Calculated properties

Within transition-state theory on rev-vdW-DF2//r2SCAN+rVV10, the reaction O-H* + MoO2Cl2 → O-MoO2Cl* + HCl on amino-functionalized HfO2(001) (monoclinic phase, μ-NH2 coverage 3.8/nm², μ-OH coverage 3.8/nm²) (1.06 nm² slab cell, gas phase at 10 Pa) (remark: this method missed its lab check on sticking probabilities; a lower path may exist; the adsorbed product is no minimum; the products lie above the transition state; the saddle may be that of another motion; the slab has a lower form; with estimated vibrations) is found to have a log10 of the site-normalised net rate (s⁻¹) at 150 °C, parallel reactions not considered of 1.3, a log10 of the site-normalised net rate (s⁻¹) at 250 °C, parallel reactions not considered of 3.1, a log10 of the site-normalised net rate (s⁻¹) at 350 °C, parallel reactions not considered of 2.6 and a log10 of the site-normalised net rate (s⁻¹) at 450 °C, parallel reactions not considered of 2.2.
Within optB88-vdW//r2SCAN+rVV10, the reaction Co(CO)2* + H2 → Co(CO)(H2)* + CO on TiN(111), with a full layer of O in the places of the next N, and H on one O in three, carrying the product of O-H* + CoCp(CO)2 → O-Co(CO)2* + CpH (cell footprint 0.93 nm²) (remark: not checked against measurements; includes a rearrangement of the surface; the precursor's own reaction is doubtful) is found to have a reaction barrier from the adsorbed state of 1.08 eV.
Within transition-state theory on optB88-vdW//r2SCAN+rVV10, tetrakis(dimethylamido)hafnium adsorbed on a full inhibitor layer of (dimethylamino)dimethyl(octyl)silane (bound by SiMe2(nOct)(NMe2) → SiC11H26N* + CH3*; 1.3 per nm²) on clean W(110) (cell footprint 1.48 nm²) (remark: not checked against measurements; its electronic state is in doubt; with estimated vibrations) is found to have an Arrhenius activation energy for molecular desorption (250 °C) of 0.96 eV, a log10 of the first-order rate constant for molecular desorption in s⁻¹ at 150 °C of 7.6, a log10 of the first-order rate constant for molecular desorption in s⁻¹ at 250 °C of 9.8 and a log10 of the first-order rate constant for molecular desorption in s⁻¹ at 350 °C of 11.3.
Within r2SCAN+rVV10, tricarbonyl(trimethylenemethane)ruthenium adsorbed on a full inhibitor layer of phenol (bound by phenol + OH* → C6H5O* + H2O; 4.1 per nm²), less one molecule per cell, on amorphous SiO2 with 4.1 OH per 100 Å² of surface (cell footprint 1.45 nm²) (remark: not checked against measurements; one patch of a glass that a learned potential made; the slab has a lower form) is found to have a molecular adsorption energy, E(surface + molecule) − E(surface) − E(molecule) of -0.63 eV.
Within transition-state theory on r2SCAN+rVV10, the reaction Ru(tmm)(CO)3 → C7H5O3Ru* + H* (by C-H scission; Ru(tmm)(CO)3 = tricarbonyl(trimethylenemethane)ruthenium) at a full inhibitor layer of imidazole (bound by imidazole → C3H3N2* + ½ H2; 4.4 per nm²), less one molecule per cell, on clean Ru(0001) (1.57 nm² slab cell, gas phase at 10 Pa) (remark: not checked against measurements; assumes that the H is carried off; the top may be a constrained point on the way into the layer; with estimated vibrations) is found to have a log10 of the site-normalised net rate (s⁻¹) at 150 °C, parallel reactions not considered of 1.1, a log10 of the site-normalised net rate (s⁻¹) at 250 °C, parallel reactions not considered of 0.7 and a log10 of the site-normalised net rate (s⁻¹) at 350 °C, parallel reactions not considered of 0.4.
The reaction [C5H4N]* + HfCp2Me2 → Me* + [C5H4N]Hf(C5H5)2Me* (HfCp2Me2 = bis(cyclopentadienyl)dimethylhafnium) at a full inhibitor layer of pyridine (bound by pyridine → C5H4N* + ½ H2; 4.7 per nm²), less one molecule per cell, on clean Cu(111) (cell footprint 1.48 nm²) was studied in optB88-vdW//r2SCAN+rVV10 (remark: not checked against measurements), where its energy of the adsorbed products relative to the separated reactants equals 0.89 eV.